DFT results

Calculations on the Ti_Al defect in wurtzite AlN (charge -1, spin 1, about C3v symmetry, nucleus: Ti with 4 N at 2.07 to 2.22 Å, part of the defect and with the most spin) with PBEsol on HSE06 geometries (remark: transition-metal guests' couplings missed their lab check; the orbital term is left out, and may be large) yield an axial ⁴⁷Ti hyperfine coupling b (A∥ = a + 2b) of -4.48 MHz.